Calculated properties

Formula  Space group  System  Functional  Result
Pt<sub>4</sub>Cu<sub>3</sub>Au<sub>12</sub>  R3, No. 146  slab: large  RPBE  RPBE adsorption energy of H -0.44 eV
CoPt<sub>2</sub>  C2/m, No. 12  (001) face, slab: large  RPBE  RPBE adsorption energy of H -0.03 eV; ΔE<sub>ads</sub>(CO) at the RPBE level -0.88 eV; H adsorption energy minus CO adsorption energy (RPBE) 0.85 eV
L10 MnGa  P4/mmm  (101) surface, slab: large  RPBE  RPBE adsorption energy of H -0.13 eV; RPBE adsorption energy of N 0.12 eV; RPBE adsorption energy of H relative to that of N -0.26 eV
Y<sub>2</sub>Co<sub>7</sub>  R-3m, No. 166  (0001) face  RPBE  RPBE adsorption energy of H -0.55 eV; RPBE adsorption energy of N -1.05 eV; RPBE adsorption energy of H relative to that of N 0.50 eV
CoTi<sub>7</sub>N<sub>8</sub>  Fm-3m, No. 225  (100) face  RPBE  RPBE adsorption energy of H 0.15 eV
HfMn6Sn6  P6/mmm  (0001) surface, slab: large  RPBE  RPBE adsorption energy of H -0.66 eV; RPBE adsorption energy of Cl -0.92 eV; RPBE adsorption energy of H relative to that of Cl 0.26 eV
Rh<sub>3</sub>InBi<sub>2</sub>  P6/mmm, No. 191  (0001) face  RPBE  RPBE adsorption energy of H -0.53 eV
half-Heusler YPdSb  -  (100) face  RPBE  RPBE adsorption energy of H 0.26 eV
NiCu5SnGe  Pm  (100) surface  RPBE  RPBE adsorption energy of H -0.36 eV
ordered PdGe<sub>0.5</sub>Si<sub>0.5</sub>  Pmc2<sub>1</sub>, No. 26  (110) face, slab: large  RPBE  RPBE adsorption energy of H -0.42 eV; ΔE<sub>ads</sub>(CO) at the RPBE level -0.41 eV; H adsorption energy minus CO adsorption energy (RPBE) -0.02 eV
MgZr<sub>6</sub>N<sub>8</sub>  Fm-3m, No. 225  (100) face  RPBE  RPBE adsorption energy of H -1.37 eV
Sr<sub>2</sub>TaN<sub>3</sub>  Cmc2<sub>1</sub>, No. 36  (100) face, slab: large  RPBE  RPBE adsorption energy of H -0.33 eV